crystal, case, functional, remark, result
S at the grain boundary of a Σ7 (321)[-111] symmetric tilt bicrystal of fcc Ir, "on Ir sites, solute coverage 1.21 atoms/nm²", r²SCAN + Landauer transport, this method missed its lab check on pure metals' clean boundaries; may not be converged, specific resistance added to the clean boundary's 0.010 fΩ m²; specific resistance 0.765 fΩ m²; mean electron reflection probability 60.5 %; Landauer conductance per area 0.7907 ×10¹⁵ S/m²
Al(hfac)(CH3)2 adsorbed on Rh(211), hfac: hexafluoroacetylacetonate, optB88-vdW//rev-vdW-DF2, "the same calculation in rev-vdW-DF2 missed its lab check; some starts fell apart, so it may be short-lived", "adsorption energy (negative if bound) -2.59 eV; formation energy (against Al(s), CH4(g), H2O(g), HF(g) and H2(g)) 6.08 eV"
CH3N(ads) on the mixed Mo–Si termination of tetragonal MoSi2(110), -, rev-vdW-DF2, -, shortest bond from adsorbate N to surface Si 1.84 Å; shortest bond from adsorbate N to surface Mo 2.50 Å; C-H bond length within the adsorbate 1.10 Å; C-N bond length within the adsorbate 1.47 Å
amorphous Ga-Zn-O with Ga:Zn = 1:5, "O atom (bonded to 4 Zn; 3.26 Å from the defect) at an O vacancy (charge +2; the missing O was bonded to 1 Ga and 3 Zn; nearest metals Zn at 2.3 Å, Zn at 2.4 Å, Ga at 2.7 Å, Zn at 2.7 Å and Zn at 3.2 Å)", DFT (r2SCAN), such values missed their lab check; a learned potential made the glass, quadrupole coupling C_Q of ¹⁷O -1.81 MHz; field-gradient asymmetry η 0.66
gas-phase reaction Si(OMe)3(OCH2CF3) → Si(OMe)3 + OCH2CF3, -, CCSD(T)//PBE0-D3(BJ), not checked against measurements, bond dissociation enthalpy at 298 K 537.0 kJ/mol
polar orthorhombic (Pca21) HfO2 with Al on 6.25% of the cation sites and F on 3.12% of the anion sites, "stress-free, one quasi-random Hf30Al2O62F2 cell", r²SCAN+rVV10, -, density 10.138 g/cm³; effective polar phonon frequency 300 cm-1
amorphous In-Ga-Zn-O (In:Ga:Zn = 1:3:2), "O atom (bonded to 1 In and 2 Ga; 3.77 Å from the defect) at interstitial H (charge -1; as H on metal; nearest metals Ga at 1.6 Å, Zn at 1.8 Å, Ga at 3.0 Å, Ga at 3.3 Å and Zn at 3.4 Å)", LAK on r²SCAN geometries, such values missed their lab check; a learned potential made the glass; usually not the lowest form at this charge, quadrupole coupling C_Q of ¹⁷O 4.78 MHz
formation of [Si(H2SiO4)(H3SiO4)(OH)2]⁻ and H2O from [Si(H2SiO4)(OH)3]⁻ and H4SiO4 in aqueous media, "ligand, in any protonation state: silicate", ωB97M-V/SMD//B3LYP-D4 with 12 explicit outer waters, "not checked against measurements, and ωB97M-V/SMD's mean absolute error on binding constants is 1.8 log units", log10 of the equilibrium constant at 25 °C 3.9; standard Gibbs energy of reaction at 25 °C -22.4 kJ/mol
capture of a free electron by vapor-phase ZrCl(OH)3 with dissociation to ZrCl(OH)2⁻ + OH, -, PBE0-D3(BJ)//ωB97X-D3(BJ), not checked against measurements, thermochemical threshold energy at 0 K 4.71 eV
alpha-aluminium fluoride, "substitutional germanium on the aluminum site (Ge_Al), μi = μi(pure element) for every species", hybrid DFT (HSE06), not checked against measurements, formation energy with Fermi level in mid gap 6.08 eV; most stable charge with Fermi level in mid gap 1 e; formation energy with Fermi level at valence band top (charge +1) 0.81 eV; formation energy with Fermi level at valence band top (charge -1) 13.99 eV
single gas-phase pair of neutral He and Sr atoms, "b = 0 trajectory on the lowest electronic state found, as a function of relative translational energy", scalar-relativistic PBE0, not checked against measurements, distance of closest approach (at 1 eV) 1.983 Å; distance of closest approach (at 3 eV) 1.611 Å; distance of closest approach (at 10 eV) 1.264 Å; distance of closest approach (at 30 eV) 0.948 Å; distance of closest approach (at 100 eV) 0.647 Å; distance of closest approach (at 300 eV) 0.436 Å
amorphous Si4O5N2, "one N2 molecule, at one cell's bottleneck, in a ring of 6 Si, 1 N and 5 O atoms, centred 1.98 Å from the nearest atom of the undisturbed glass, closest contact N to O 2.49 Å, at the transition state", r²SCAN+rVV10, a learned potential made the glass, Bader charge of the molecule -0.05 e; bond length in the molecule 1.114 Å; largest displacement of an atom of the glass 0.52 Å; strain energy of the glass 0.65 eV
"O-deficient, Gd-doped monoclinic HfO2 (P21/c), 6.25% of cation sites holding Gd and 1.56% of O sites empty for charge neutrality", "epitaxial constraint: polar phase (001), biaxial strain 0%, orientation of lowest energy for this phase, 1 SQS, Hf30Gd2O63", DFT (r2SCAN), not checked against measurements; 4f levels left out, calculated band gap (counting any defect levels) 4.41 eV
amorphous In-Ga-Zn-O (In:Ga:Zn = 5:1:6), "O atom (bonded to 2 In and 1 Ga; 3.07 Å from the defect) at an O vacancy holding one H (charge -1; as H on metal; the missing O was bonded to 4 In; nearest metals In at 1.7 Å, In at 2.2 Å, In at 2.3 Å, In at 2.6 Å and In at 3.7 Å)", LAK on r²SCAN geometries, "such values missed their lab check; a learned potential made the glass; it may ionize in a larger cell; metals trap two of the electrons, and in HSE06 such forms are almost never as stable as charge +1", quadrupole coupling C_Q of ¹⁷O 2.37 MHz
amorphous SiO2 with 4.1 OH per nm², "reaction O-H* + MoOF4 → O-MoOF3* + HF at a full inhibitor layer of acetic acid (bound by AcOH + OH* → C2H3O2* + H2O; 3.4 per nm²), 1.45 nm² cell, gas at 10 Pa", transition-state theory on r²SCAN+rVV10, not checked against measurements; one patch of a glass that a learned potential made; the slab has a lower form; with estimated vibrations, log10 of the prefactor of the reaction from the adsorbed state in s⁻¹ (400 °C) 13.2; log10 of the rate constant of the reaction from the adsorbed state in s⁻¹ (400 °C) -0.2
CF⁺ + CF2C + 2e⁻ fragmentation channel of gas-phase C3F3 under electron impact, parent molecule: trifluoropropargyl radical, B2GP-PLYP-D3(BJ)//ωB97X-D3(BJ), not checked against measurements, thermochemical threshold energy at 0 K 14.57 eV
bimolecular surface reaction of MoOCl4 and AlH3 adsorbates to AlH3Cl and MoOCl3 adsorbates on the (110) face of molybdenum, -, RPBE//rev-vdW-DF2, this method puts whole depositions too far uphill; a bond is so stretched that an adsorbate may be little more than its pieces, reaction energy (each species adsorbed separately) -0.65 eV
"stack of α-In2Se3 (fourfold side down), α-In2Se3 (fourfold side down) and α-In2Se3 (fourfold side up) (bottom to top) in AbBcA BcCaB CbAaC stacking", "stacking notation starts at the bottom, capitals mark anions", r²SCAN+rVV10, "not checked against measurements; rough, as the gap is nearly or fully closed", spacing between the facing atomic planes of layers 1 and 2 (from the bottom) 3.060 Å; spacing between the facing atomic planes of layers 2 and 3 (from the bottom) 3.065 Å
excess Pt atom in non-crystalline TiN, "optimized from starting points in the largest free-volume pockets, avg. over sites", RPBE on r²SCAN geometries, the same calculation in r2SCAN missed its lab check; a learned potential made the glass; other atoms move most in some hops; the glass settled further at some sites; single hops understate the barrier to diffusion, barrier of the easiest single hop 1.57 eV; solution energy at the easiest hop's saddle (against bulk Pt) 2.16 eV
gaseous TiCp2Br2, -, PBE0-D3(BJ), -, dipole moment 5.27 D; HOMO energy -6.59 eV; calculated HOMO-LUMO gap 4.01 eV; zero-point energy 455.2 kJ/mol; standard entropy at 298 K 473 J/(mol K); harmonic wavenumber of the strongest infrared band 846 cm-1
"V_O with 2 N substituting for 2 adjacent O, near the amorphous SiO2/amorphous InGaZnO4 interface", distance from interface 1 into the amorphous InGaZnO4: 0.8 Å, hybrid DFT (HSE06), one site in one model; a metastable level; includes a wider rearrangement of the stack; this method missed its lab check, transition level above valence band of amorphous InGaZnO4 (+1/0) 1.26 eV
amorphous In-Ga-Zn-O (In:Ga:Zn = 10:1:1), "O atom (bonded to 4 In; 3.82 Å from the defect) at an O vacancy holding one H (charge +1; as H on metal; the missing O was bonded to 3 In; nearest metals In at 2.1 Å, In at 2.2 Å, In at 2.3 Å, In at 3.5 Å and In at 3.8 Å)", DFT (r2SCAN), "not checked against measurements; a learned potential made the glass; without the cell's charged background, about 0.2 eV higher per unit of positive charge; with the core hole its sign may differ", initial-state O 1s binding-energy shift (relative to its element's mean in the defect-free film) 0.47 eV; initial-state O 1s binding-energy shift (relative to the same atom without the defect) 0.05 eV
the gas-phase dissociation FeCpEt(CO)⁺ → FeCpEt + CO⁺, -, ωB97M-V//ωB97X-D3(BJ), not checked against measurements, dissociation energy at 0 K 8.18 eV
"Zr(NEtMe)4 adsorbed on Ru(0001), with a quarter layer of O in hcp hollows (2×2)", "coverage 0.57 × 10¹⁴ cm⁻², molecular state", r²SCAN+rVV10, -, largest change in C-H bond length on adsorption 0.035 Å